Calculated properties

Task: estimate the r²SCAN result for CdZrSc [No. 107].
Answer: phonon-limited resistivity at room temperature along the most conductive direction (r2SCAN) 28.37 μΩ-cm, resistivity ratio of the least conductive to the most conductive direction at the r2SCAN level 2.51, phonon-limited resistivity at 77 K from the Ziman formula (r2SCAN) 5.63 μΩ-cm, r2SCAN relative temperature coefficient of the electron-phonon resistivity, d(ln ρ)/dT, at room temperature 0.36 % per K, Drude mean free time of electrons at room temperature from the r2SCAN functional 15.5 fs and intraband plasma energy at the r2SCAN level 2.98 eV

Q: What does r²SCAN give for Cu2HfP2 [No. 164]?
A: The enthalpy of formation is -0.72 eV atom⁻¹.